{"compound": "Rh2Ta", "space_group": "Cmcm", "method": "OFR2", "density of states within about 0.2 eV of the Fermi energy [states/eV per atom]": 0.674}